DFT results

methylated amorphous SiO2 (a model of SiOCH), with 2.8 Si-CH3 and 1.4 OH per nm², carrying the product of O-H* + CoCp2 → O-Co(C5H5)* + CpH, reaction Co(C5H5)* + H2 → CoH(C5H5)* + H* (with that H on an atom that held the fragment), 1.45 nm² cell, gas at 10 Pa by transition-state theory on rev-vdW-DF2//r²SCAN+rVV10 (remark: not checked against measurements; a spin crossing wasn't calculated; one patch of a glass that a learned potential made; the precursor's own reaction is doubtful; the slab may have a lower form; with estimated vibrations) → log k (base 10, k in s⁻¹) for the surface reaction from the adsorbed state at 250 °C 5.8
OH-terminated amorphous HfO₂ (6.7 OH nm⁻²), HfCl4 adsorbed on a full inhibitor layer of butanoic acid (bound by nPrCOOH + OH* → C4H7O2* + H2O; 5.0 per nm²), 1.19 nm² cell by transition-state theory on rev-vdW-DF2//r²SCAN+rVV10 (remark: not checked against measurements; one patch of a glass that a learned potential made; with estimated vibrations) → log10[k_des,mol (s⁻¹)] at 150 °C 12.9
TiN(111) capped with a complete F layer in place of the next N layer, reaction F* + MoCl5 → Cl* + MoFCl4, 0.93 nm² cell by r²SCAN+rVV10 (remark: this method missed its lab check on barriers; an approximate top, which may be no true saddle) → energy barrier with respect to the adsorbed state 0.92 eV, ETS − E(separated reactants) 0.07 eV
Ru (0001), bare, bis(ethylcyclopentadienyl)ruthenium adsorbed on a full inhibitor layer of octylphosphonic acid (bound by OctPO3H2 → PC8H18O3* + ½ H2; 5.7 per nm²), less one molecule per cell,, 1.57 nm² cell by rev-vdW-DF2//r²SCAN+rVV10 (remark: not checked against measurements; the reference layer relaxed to a lower form) → molecular adsorption energy (negative if bound) -0.61 eV
W (110), bare, reaction ZrCp(NMe2)3 → Zr(C5H5)(NMe2)2* + NMe2* (ZrCp(NMe2)3 = (cyclopentadienyl)tris(dimethylamido)zirconium) at a full inhibitor layer of (dimethylamino)trimethylsilane (bound by SiMe3(NMe2) → SiC5H14N* + ½ H2; 2.0 per nm²), 1.48 nm² cell by rev-vdW-DF2//r²SCAN+rVV10 (remark: not checked against measurements; an unconfirmed saddle; the inhibitors move aside, over an unknown barrier) → ETS − E(separated reactants) 2.22 eV, energy barrier with respect to the adsorbed state 2.89 eV, change in transition-state energy due to the inhibitor (inhibited − uninhibited, most favorable site on each) 4.89 eV
bare Cu(111), reaction Ta(NtBu)(NMe2)3 → Ta(NtBu)(NMe2)2* + NMe2* (Ta(NtBu)(NMe2)3 = (tert-butylimido)tris(dimethylamido)tantalum) at a full inhibitor layer of aniline (bound by aniline → C6H6N* + ½ H2; 5.4 per nm²), less one molecule per cell,, 1.48 nm² cell by optB88-vdW//r²SCAN+rVV10 (remark: not checked against measurements; a surface atom is drawn up, over an unknown barrier; from a constrained structure, not a true saddle; the inhibitors move aside, over an unknown barrier) → ETS − E(separated reactants) 2.00 eV, energy barrier with respect to the adsorbed state 2.92 eV, change in transition-state energy due to the inhibitor (inhibited − uninhibited, most favorable site on each) 2.96 eV